Calculated properties

## Ti3SiC2 in P63/mmc, V on Si's site
PBEsol on r2SCAN geometries results
remark: not checked against measurements
heat of solution of vanadium (references: bulk V and bulk Si): 1.97 eV

## cubic IrAl in Pm3̄m, no. 221, Br bound to the Ir vacancy, Br with 8 Al and 5 Ir neighbors, incl. vacancy formation, μ_Br from HBr with H₂ released, μ_Ir from pure Ir
r2SCAN+rVV10 on rescaled r2SCAN geometries results
remark: not checked against measurements; the real crystal is probably full of vacancies, unlike this ideal one
heat of solution without zero-point correction: 6.76 eV
solution energy including r2SCAN zero-point energy: 6.75 eV

## TiB2 in P6/mmm, Sn on Ti's site, rich limits set by the pure elements or spontaneous vacancies, ignoring other compounds
RPBE on r2SCAN geometries results
remark: not checked against measurements; may not be converged with the cell's size
defect formation energy of dissolved Sn, Ti-rich chemical potentials, bulk Sn reference: 7.50 eV
defect formation energy of dissolved Sn, B-rich chemical potentials, bulk Sn reference: 4.39 eV

## orthorhombic molybdenum mononitride in Pnma, no. 62, Naᵢ center
DFT-r2SCAN results
remark: not checked against measurements; the perfect host can distort, which makes this less sure; it pushes an atom of Mo off its site
solution energy of Na relative to bulk Na: 8.17 eV

## PtAl2 in Fm-3m, W on Pt's site
RPBE on r2SCAN geometries results
remark: not checked against measurements
heat of solution of tungsten (references: bulk W and bulk Pt): 4.78 eV

## W in Pm-3n, interstitial Cl, most stable site, Cl next to 5 W, Cl taken from Cl2 gas
RPBE on rescaled r2SCAN geometries results
remark: not checked against measurements
heat of solution without zero-point correction: 6.42 eV
solution energy including r2SCAN zero-point energy: 6.49 eV

## hexagonal tantalum disilicide in P6₂22, no. 180, Ir_Si center
RPBE on r2SCAN geometries results
remark: not checked against measurements
heat of solution of iridium (references: bulk Ir and bulk Si): 0.77 eV

## cubic trinickel silicide in Pm3̄m, no. 221, Ir_Si center, Δμ_i ≤ 0 and vacancy E_f ≥ 0 as the only bounds on the rich limits, no limits from other compounds
PBEsol on r2SCAN geometries results
remark: not checked against measurements
defect formation energy of dissolved Ir, Ni-rich chemical potentials, bulk Ir reference: 1.09 eV
defect formation energy of dissolved Ir, Si-rich chemical potentials, bulk Ir reference: 3.20 eV

## cubic elemental iron in Im3̄m, no. 229, B–vacancy complex, ferromagnetic, B coordinated by 14 Fe, including the vacancy formation energy, referenced to B₂H₆ with H₂ released
PBEsol on rescaled RPBE geometries results
remark: not checked against measurements
heat of solution without zero-point correction: 0.67 eV
heat of solution with the ZPE correction calculated in RPBE: 0.27 eV

## a-SiO_x with x = 1.5 (simulation cell: Si₄₄O₆₆), one triplet O2 molecule, site of lowest insertion energy in one supercell, nearest atom of the unperturbed glass 2.99 Å from its center, tightest contact O–O 2.99 Å
r2SCAN on r2SCAN+rVV10 geometries results
remark: not checked against measurements; the glass is a bond-switching model; the search can miss sites where the gas takes an electron or reacts
E_sol (vs. free gas, < 0 if bound): -0.09 eV

## an extra Co atom in amorphous SrTiO3, charge +3, Fermi level at mid-gap, mean over cells' lowest sites
DFT-r2SCAN results
remark: not checked against measurements; a learned potential made the glass
solution energy relative to bulk Co: 0.86 eV
incorporation energy relative to an isolated Co atom: -3.77 eV

## Mo3Al in Pm-3n, Sb on Al's site, rich limits set by the pure elements or spontaneous vacancies, ignoring other compounds
PBEsol on r2SCAN geometries results
remark: not checked against measurements
defect formation energy of dissolved Sb, Mo-rich chemical potentials, bulk Sb reference: 0.10 eV
defect formation energy of dissolved Sb, Al-rich chemical potentials, bulk Sb reference: 1.05 eV

## MoP in P-6m2, Ir on P's site, rich limits set by the pure elements or spontaneous vacancies, ignoring other compounds
optB86b-vdW on r2SCAN geometries results
remark: not checked against measurements
defect formation energy of dissolved Ir, Mo-rich chemical potentials, bulk Ir reference: 2.50 eV
defect formation energy of dissolved Ir, P-rich chemical potentials, bulk Ir reference: 3.87 eV

## tetragonal iridium(IV) oxide in P4₂/mnm, no. 136, Pd_O center, Δμ_i ≤ 0 and vacancy E_f ≥ 0 as the only bounds on the rich limits, no limits from other compounds
DFT-r2SCAN results
remark: not checked against measurements
defect formation energy of dissolved Pd, Ir-rich chemical potentials, bulk Pd reference: 4.85 eV
defect formation energy of dissolved Pd, O-rich chemical potentials, bulk Pd reference: 6.28 eV

## Ti2AlN in P63/mmc, F trapped at a vacancy of Ti, F next to 1 Al and 2 Ti, including the vacancy's formation, F taken from F2 gas, removed Ti referred to the pure element
PBEsol on rescaled r2SCAN geometries results
remark: not checked against measurements
heat of solution without zero-point correction: 0.47 eV
solution energy including r2SCAN zero-point energy: 0.50 eV

## orthorhombic titanium monosilicide in Pnma, no. 62, S bound to the Si vacancy, S with 7 Ti and 2 Si neighbors, incl. vacancy formation, μ_S from H₂S with H₂ released, μ_Si from pure Si
r2SCAN+rVV10 on rescaled r2SCAN geometries results
remark: not checked against measurements
heat of solution without zero-point correction: 0.36 eV
solution energy including r2SCAN zero-point energy: 0.27 eV

## an extra La atom in amorphous Al3O3N, charge +1, Fermi level at mid-gap, mean over cells' lowest sites
r2SCAN+rVV10 on r2SCAN geometries results
remark: not checked against measurements; a learned potential made the glass
solution energy relative to bulk La: -0.97 eV
incorporation energy relative to an isolated La atom: -5.18 eV

## tetragonal niobium trialuminide in I4/mmm, no. 139, Mn_Nb center
PBEsol on r2SCAN geometries results
remark: not checked against measurements
heat of solution of manganese (references: bulk Mn and bulk Nb): 1.30 eV

## MoSi2 in I4/mmm, Ca on Mo's site
PBEsol on r2SCAN geometries results
remark: not checked against measurements; may not be converged with the cell's size
heat of solution of calcium (references: bulk Ca and bulk Mo): 4.36 eV

## hexagonal hafnium diboride in P6/mmm, no. 191, Siᵢ center
PBEsol on r2SCAN geometries results
remark: not checked against measurements; may not be converged with the cell's size; it pushes an atom of B off its site
solution energy of Si relative to bulk Si: 8.39 eV

## orthorhombic zirconium disilicide in Cmcm, no. 63, Mn_Si center, lowest-energy inequivalent site, rich limits bounded by the elemental phases or spontaneous vacancy formation, competing compounds not considered
PBEsol on r2SCAN geometries results
remark: not checked against measurements
defect formation energy of dissolved Mn, Zr-rich chemical potentials, bulk Mn reference: 0.17 eV
defect formation energy of dissolved Mn, Si-rich chemical potentials, bulk Mn reference: 1.31 eV

## tetragonal Nb₄N₃ in I4/mmm, no. 139, Y_Nb center, most favorable crystallographically distinct site
RPBE on r2SCAN geometries results
remark: not checked against measurements
heat of solution of yttrium (references: bulk Y and bulk Nb): -0.37 eV

## hexagonal Ta₅N₆ in P6₃/mcm, no. 193, Be_N center
RPBE on r2SCAN geometries results
remark: not checked against measurements
Be impurity formation energy, referenced to bulk Be and N₂: 2.67 eV

## additional iridium atom in the amorphous GeSe₂ matrix, charge state +2, E_F at midgap, averaged over the lowest-energy site of each cell
DD-PBE0 on r2SCAN geometries results
remark: not checked against measurements; a learned potential made the glass; the guest binds to a flaw of the glass in some cells
incorporation energy relative to an isolated Ir atom: -6.19 eV

## additional yttrium atom in the amorphous Ta₂O₅ matrix, charge state +3, E_F at midgap, averaged over the lowest-energy site of each cell
DFT-r2SCAN results
remark: not checked against measurements; a learned potential made the glass
solution energy relative to bulk Y: -7.45 eV
incorporation energy relative to an isolated Y atom: -11.56 eV

## hexagonal Ti₂AlC in P6₃/mmc, no. 194, Fe_Ti center
PBEsol on r2SCAN geometries results
remark: not checked against measurements
heat of solution of iron (references: bulk Fe and bulk Ti): 1.84 eV

## an extra Ag atom in amorphous Ta2O5, charge +2, Fermi level at mid-gap, mean over cells' lowest sites
HSE06 on r2SCAN geometries results
remark: not checked against measurements; a learned potential made the glass
incorporation energy relative to an isolated Ag atom: -0.93 eV

## NiSi2 in Fm-3m, interstitial O, most stable site, O next to 2 Si and 1 Ni, O taken from O2 gas
DFT-r2SCAN results
remark: not checked against measurements
heat of solution without zero-point correction: -1.01 eV
zero-point-corrected energy of solution ΔE_sol: -0.96 eV

## excess Sr atom dissolved in P-doped SiO2 glass with P:Si of 1:8, charge state 0, ground-state site in each structural model, averaged over models
DFT-r2SCAN results
remark: not checked against measurements; the glass is a bond-switching model
solution energy relative to bulk Sr: -2.42 eV
incorporation energy relative to an isolated Sr atom: -4.25 eV

## an extra Rh atom in amorphous As2Se3, charge -1, Fermi level at mid-gap, mean over cells' lowest sites
DFT-r2SCAN results
remark: not checked against measurements; a learned potential made the glass; the guest binds to a flaw of the glass in some cells
solution energy relative to bulk Rh: -0.70 eV
incorporation energy relative to an isolated Rh atom: -6.10 eV

## additional silver atom in the amorphous La₂O₃ matrix, charge state 0, ground-state site in each structural model, averaged over models
r2SCAN+rVV10 on r2SCAN geometries results
remark: not checked against measurements; a learned potential made the glass; the glass settled further in some cells
solution energy relative to bulk Ag: 1.60 eV
incorporation energy relative to an isolated Ag atom: -1.57 eV

## additional hafnium atom in the amorphous Ta₅₀Si₂₀N₃₀ matrix, largest interstitial voids as initial sites, relaxed, arithmetic mean over sites
RPBE on r2SCAN geometries results
remark: not checked against measurements; a learned potential made the glass; an estimate, as the glass settled further at some sites
solution energy relative to bulk Hf: -0.33 eV